[HSE06 hybrid DFT] monoclinic ZrO2 (P21/c, #14), Mn_Zr, charge 0, spin 3/2, about C1 symmetry, nucleus: O with 1 Mn at 1.85 Å and 2 Zr at 2.10 Å, 1.85 Å from the atom with the most spin: principal ¹⁷O hyperfine value (smallest in size) = -3.80 MHz, principal ¹⁷O hyperfine value (middle in size) = -7.12 MHz, principal ¹⁷O hyperfine value (largest in size) = 13.4 MHz, core-polarization part of the isotropic ¹⁷O hyperfine coupling = -2.81 MHz
[HSE06 hybrid DFT] alpha-Al2O3 (R-3c, #167), Cr_Al, charge +2, spin 1/2, about C1 symmetry, nucleus: O with 1 Cr at 1.82 Å and 3 Al at 1.92 to 2.07 Å, 1.82 Å from the atom with the most spin: principal ¹⁷O hyperfine value (smallest in size) = 7.90 MHz, principal ¹⁷O hyperfine value (middle in size) = 14.2 MHz, principal ¹⁷O hyperfine value (largest in size) = -23.2 MHz, core-polarization part of the isotropic ¹⁷O hyperfine coupling = 3.03 MHz
[HSE06 hybrid DFT] zircon-type HfSiO4, Ti_Hf-F_O pair, charge 0, spin 1/2, about Cs symmetry, nucleus: O with 1 Si at 1.63 Å, 1 Ti at 2.20 Å and 1 Hf at 2.21 Å, 2.2 Å from the atom with the most spin: principal ¹⁷O hyperfine value (smallest in size) = 2.53 MHz, principal ¹⁷O hyperfine value (middle in size) = 4.51 MHz, principal ¹⁷O hyperfine value (largest in size) = 5.65 MHz, core-polarization part of the isotropic ¹⁷O hyperfine coupling = -0.16 MHz
[HSE06 hybrid DFT] low quartz (SiO2), Sn_Si-Mg_Si pair, charge -1, spin 1/2, about C1 symmetry, nucleus: O with 1 Sn at 1.93 Å and 1 Mg at 2.01 Å, with the most spin (remark: HSE06, which gave the structure, may spread the hole too far): principal ¹⁷O hyperfine value (smallest in size) = 38.3 MHz, principal ¹⁷O hyperfine value (middle in size) = 44.2 MHz, principal ¹⁷O hyperfine value (largest in size) = -250 MHz, core-polarization part of the isotropic ¹⁷O hyperfine coupling = 84.9 MHz
[HSE06 hybrid DFT] beta-Ga2O3, C_O-C_O pair, charge +1, spin 1/2, on the O site with 3 Ga at a mean 1.91 Å and the O site with 3 Ga at a mean 1.91 Å, about Ci symmetry, nucleus: O with 3 Ga at 1.81 to 1.95 Å, 3.36 Å from the atom with the most spin, mean of 2 alike: principal ¹⁷O hyperfine value (smallest in size) = -5.71 MHz, principal ¹⁷O hyperfine value (middle in size) = -5.92 MHz, principal ¹⁷O hyperfine value (largest in size) = -14.2 MHz, core-polarization part of the isotropic ¹⁷O hyperfine coupling = 2.00 MHz
[HSE06 hybrid DFT] cubic Y2O3, H_i-H_i pair, charge +1, spin 1/2, about C1 symmetry, nucleus: O with 4 Y at 2.26 to 2.32 Å and 1 H at 2.43 Å, 2.43 Å from the atom with the most spin (remark: this charge is never the stable one): principal ¹⁷O hyperfine value (smallest in size) = -6.08 MHz, principal ¹⁷O hyperfine value (middle in size) = -6.20 MHz, principal ¹⁷O hyperfine value (largest in size) = -41.1 MHz, core-polarization part of the isotropic ¹⁷O hyperfine coupling = 9.81 MHz
[HSE06 hybrid DFT] Hf1 O4 Zr1 (Pc, #7), Y_Zr-W_Hf pair, polar orthorhombic phase, Hf and Zr in alternate (001) planes, charge -1, spin 1, about C1 symmetry, nucleus: O with 1 W at 2.10 Å, 2 Zr at 2.15 to 2.30 Å and 1 Hf at 2.22 Å, 2.1 Å from the atom with the most spin: principal ¹⁷O hyperfine value (smallest in size) = 0.73 MHz, principal ¹⁷O hyperfine value (middle in size) = -1.81 MHz, principal ¹⁷O hyperfine value (largest in size) = 5.12 MHz, core-polarization part of the isotropic ¹⁷O hyperfine coupling = 1.23 MHz
[HSE06 hybrid DFT] rutile GeO2, Au_Ge, charge 0, spin 1/2, about C2h symmetry, nucleus: O with 3 Ge at 1.87 to 1.90 Å, 4.47 Å from the atom with the most spin, mean of 4 alike: principal ¹⁷O hyperfine value (smallest in size) = -1.09 MHz, principal ¹⁷O hyperfine value (middle in size) = -1.22 MHz, principal ¹⁷O hyperfine value (largest in size) = -5.92 MHz, core-polarization part of the isotropic ¹⁷O hyperfine coupling = 1.13 MHz